DFT results

crystal & case & theory & ionization potential [eV] \\
\hline
Mg2BN2Br & (010) film, about 10 Å thick, with Ga for the outermost B & HISS & 6.08 \\